DFT results

crystal	system	functional	remark	result
amorphous SiO₂ with 4.1 OH/nm²	hydridodimethylaluminium adsorbed on a full inhibitor layer of (dimethylamino)trimethylsilane (bound by SiMe3(NMe2) + H* → SiC3H9* + C2H7N; 2.8 per nm²), slab cell with a surface area of 1.45 nm²	transition-state theory on HSE06-D3(BJ)//r2SCAN+rVV10	not checked against measurements; one patch of a glass that a learned potential made; the slab has a lower form; with estimated vibrations	150 °C rate constant for desorption as the intact molecule, as log10(k/s⁻¹) 11.6
pristine Cu(100)	HfCl4 adsorbed on a full inhibitor layer of (dimethylamino)trimethylsilane (bound by SiMe3(NMe2) → SiC5H14N* + ½ H2; 2.0 per nm²), slab cell with a surface area of 1.01 nm²	transition-state theory on rev-vdW-DF2//r2SCAN+rVV10	not checked against measurements; it binds more strongly between the inhibitors; rates may be too high at low temperature; with estimated vibrations	350 °C rate constant for desorption as the intact molecule, as log10(k/s⁻¹) 11.1